Simulation summary

compound  system  functional  remark  isotropic HFCC of magnesium-25 [MHz]  axial component b of the ²⁵Mg hyperfine tensor (A_∥ = A_iso + 2b) [MHz]
Mg1 O1  aluminum-vacancy pair (Al(Mg)–V(Mg)), charge +1, spin 1, about C2v symmetry, nucleus: Mg with 6 O at 2.04 to 2.15 Å, 2.15 Å from the atom with the most spin, mean of 4 alike  DD-PBE0 on HSE06 geometries  the isotropic part lacks core polarization  1.07  -0.12